According to DFT (LDA), trigonal Sn$_6$O (P$\bar{3}$1m) (remark: doubtful: it includes the strain energy of another functional's geometry) has a heat of formation of -0.17 eV atom⁻¹.
According to rev-vdW-DF2, rhombohedral TaC (tantalum carbide) (R3m) has a heat of formation of 0.05 eV atom⁻¹. In experiments on TaC (face-centred cubic, Fm-3m), the formation enthalpy is -144.8 kJ/mol.
At the DFT-PBEsol level, InCu3O2 (R-3m) shows a heat of formation of -0.43 eV atom⁻¹.
At the DFT-r2SCAN level, trigonal Ba$_2$OTe (P3m1) (remark: doubtful: it includes the strain energy of another functional's geometry) shows a heat of formation of -1.99 eV atom⁻¹.
According to DFT-PBE, TiSiN2O (P21) has a heat of formation of -1.71 eV atom⁻¹.
According to DFT (LDA), rhombohedral Ni$_4$GeSi$_3$ (R3) has a heat of formation of -0.42 eV atom⁻¹.
At the DFT-PBEsol level, orthorhombic PbLi$_4$SiP$_4$ (Amm2) shows a heat of formation of -0.14 eV atom⁻¹.
At the DFT-PBEsol level, rhombohedral Li$_2$GeMoS$_6$ (R$\bar{3}$) shows a heat of formation of -0.50 eV atom⁻¹.
At the PET-OMat-S (machine-learned potential) level, trigonal ZrSiC$_2$ (P3m1) (P3m1-type order, 25% pairs of dissimilar atoms) shows a heat of formation of -0.06 eV atom⁻¹.
At the SevenNet-0 (machine-learned potential) level, monoclinic Zn$_2$SnO$_3$ (Cm) shows a heat of formation of -1.29 eV atom⁻¹.
According to PET-MAD-S 1.6 (machine-learned potential), orthorhombic AgPtNb$_3$W$_3$ (Pmmm) has a heat of formation of 0.08 eV atom⁻¹.
According to DFT-r2SCAN, monoclinic NbW$_2$CN$_2$ (Pm) has a heat of formation of -0.50 eV atom⁻¹.
According to LAK, CaMgTe4 (P21/c) has a heat of formation of -0.87 eV atom⁻¹.
According to PET-OMat-S (machine-learned potential), tetragonal In$_2$PtLu (P4/mmm) has a heat of formation of -0.56 eV atom⁻¹.
According to DFT-PBEsol, orthorhombic BaCsClI$_2$ (Pmmm) has a heat of formation of -1.98 eV atom⁻¹.
According to DFT-PBE, B31 nickel monosilicide (remark: doubtful: it includes the strain energy of another functional's geometry) has a heat of formation of -0.49 eV atom⁻¹. Experimentally, it has a formation enthalpy of -89.6 kJ/mol (298 K).